We ran MACE-MPA-0 (machine-learned potential) on EuY2O4I [P4/mmm] (on the lattice of EuSb2O4I) (remark: without LO-TO splitting) and found that its highest zone-center phonon is 517 cm-1.
When Cd3Mg2Se5 [R3m] (+1.2% [1-100]/[11-20] shear strain) is calculated with DFT-PBEsol (remark: without LO-TO splitting), the highest zone-center phonon is 303 cm-1.
When Sc2InY2N5 [C2/m] is calculated with DFT-r2SCAN (remark: without LO-TO splitting), the highest zone-center phonon is 602 cm-1.
When BaSr2ZrAl2O9 [P-3m1] (-0.5% biaxial strain parallel to (0001)) is calculated with DFT-PBEsol (remark: without LO-TO splitting), the highest zone-center phonon is 774 cm-1.